First-principles data

Calculations on ScZr2NiCu2Ga3 in Amm2 with r2SCAN yield a Sc 3d orbital occupancy per atom of 1.8, an occupied Sc 3d band center relative to the Fermi level of -1.83 eV, a Zr 4d orbital occupancy per atom of 3.1, an occupied Zr 4d band center relative to the Fermi level of -1.97 eV, a Ni 3d orbital occupancy per atom of 8.8 and an occupied Ni 3d band center relative to the Fermi level of -2.12 eV.

Calculations on Sr2LaGe6 in P6/mmm with r2SCAN yield a Ge 4p orbital occupancy per atom of 2.9 and an occupied Ge 4p band center relative to the Fermi level of -3.11 eV.

With r2SCAN, we obtain for orthorhombic Er7Ni2Te2 (erbium nickel telluride) in Imm2 a Te 5p orbital occupancy per atom of 4.5 and an occupied Te 5p band center relative to the Fermi level of -4.10 eV.

With r²SCAN+U, we obtain for cubic Ra2MnNpO6 (radium manganese neptunium oxide) in Fm-3m a Mn 3d orbital occupancy per atom of 5.1, a Mn 3d-band center vs. VBM (occupied states) of -2.54 eV, a Np 6d orbital occupancy per atom of 1.8, a Np 6d-band center vs. VBM (occupied states) of -3.95 eV, a Np 5f orbital occupancy per atom of 3.6 and a Np 5f-band center vs. VBM (occupied states) of -2.12 eV.

With r2SCAN, we obtain for hexagonal Zr-Cu-Ga compound Zr2CuGa3 in P6_3/mmc a Ga 4p orbital occupancy per atom of 2.4 and an occupied Ga 4p band center relative to the Fermi level of -3.64 eV.

With r2SCAN, we obtain for rhombohedral Na4CrRh3S8 (sodium chromium rhodium sulfide) in R-3m a Cr 3d orbital occupancy per atom of 4.7, a Cr 3d-band center vs. VBM (occupied states) of -2.09 eV, a Rh 4d orbital occupancy per atom of 7.8, a Rh 4d-band center vs. VBM (occupied states) of -2.31 eV, a S 3p orbital occupancy per atom of 4.7 and a S 3p-band center vs. VBM (occupied states) of -3.12 eV.

Calculations on Ag4Au4In in I4/mmm with r2SCAN yield an Ag 4d orbital occupancy per atom of 9.8, an occupied Ag 4d band center relative to the Fermi level of -4.89 eV, an Au 5d orbital occupancy per atom of 9.8, an occupied Au 5d band center relative to the Fermi level of -4.43 eV, an In 5s orbital occupancy per atom of 1.4 and an occupied In 5s band center relative to the Fermi level of -6.21 eV.

With r2SCAN, we obtain for hexagonal Ba3Sr4(BO3)3F5 in P6_3mc a F 2p orbital occupancy per atom of 5.8 and a F 2p-band center vs. VBM (occupied states) of -3.23 eV.

Calculations on CaPt3In6 in P21/m with r2SCAN yield a Pt 5d orbital occupancy per atom of 9.1, an occupied Pt 5d band center relative to the Fermi level of -3.45 eV, an In 5s orbital occupancy per atom of 1.2, an occupied In 5s band center relative to the Fermi level of -5.75 eV, an In 5p orbital occupancy per atom of 2.0 and an occupied In 5p band center relative to the Fermi level of -3.49 eV.

Calculations on Nb2Co2Ga in Immm with r2SCAN yield a Ga 4p orbital occupancy per atom of 2.5 and an occupied Ga 4p band center relative to the Fermi level of -3.49 eV.

With r2SCAN, we obtain for NdFeGe2 in P-1 a Ge 4p orbital occupancy per atom of 2.9 and an occupied Ge 4p band center relative to the Fermi level of -3.21 eV.

Calculations on tetragonal CrRhSbO6 in P4_2nm with r²SCAN+U yield a Cr 3d orbital occupancy per atom of 4.0, a Cr 3d-band center vs. VBM (occupied states) of -2.90 eV, a Rh 4d orbital occupancy per atom of 7.0, a Rh 4d-band center vs. VBM (occupied states) of -3.32 eV, a Sb 5s orbital occupancy per atom of 0.7 and a Sb 5s-band center vs. VBM (occupied states) of -9.22 eV.

Calculations on Ca3Cu4Si4 in Immm with r2SCAN yield a Cu 3d orbital occupancy per atom of 9.7, an occupied Cu 3d band center relative to the Fermi level of -3.13 eV, a Si 3p orbital occupancy per atom of 3.6 and an occupied Si 3p band center relative to the Fermi level of -2.42 eV.

Calculations on trigonal NaAcRuH6 (sodium actinium ruthenium hydride) in P3m1 with r2SCAN yield a H 1s orbital occupancy per atom of 1.1 and a H 1s-band center vs. VBM (occupied states) of -3.46 eV.

With r2SCAN, we obtain for BaAg2VSeS3 in P1 an Ag 4d orbital occupancy per atom of 9.8, an occupied Ag 4d band center relative to the Fermi level of -4.26 eV, a Ba 5p orbital occupancy per atom of 6.0, an occupied Ba 5p band center relative to the Fermi level of -13.43 eV, a V 3d orbital occupancy per atom of 3.6 and an occupied V 3d band center relative to the Fermi level of -2.81 eV.

With r²SCAN+rVV10, we obtain for triclinic C16H12O10 in P-1 a C 2p orbital occupancy per atom of 2.5, a C 2p-band center vs. VBM (occupied states) of -5.28 eV, a H 1s orbital occupancy per atom of 0.5, a H 1s-band center vs. VBM (occupied states) of -6.68 eV, an O 2p orbital occupancy per atom of 4.6 and an O 2p-band center vs. VBM (occupied states) of -4.29 eV.